Simulation summary

Ba3PbO5 [P4/ncc, no. 130] was studied in r²SCAN+rVV10, where its density equals 6.71 g/cc, its decomposition energy (negative if stable) equals 80 meV atom⁻¹ and its cohesive energy per atom equals 4.97 eV/atom.
P-phase NaNbO3 [Pbcm] was studied in HSE06+D3, where its formation energy per atom equals -2.61 eV/atom. Experimentally, NaNbO3 (Pbcm) has a formation enthalpy of -1315.9 kJ/mol (298 K).
CsIn3Ga2O8 [R-3m, no. 166] was studied in r2SCAN meta-GGA, where its formation energy per atom equals -1.85 eV/atom.
Within r²SCAN+rVV10, antiperovskite Mg3AsN [Pm-3m, no. 221] is found to have an atomic volume of 14.8 Å3/atom.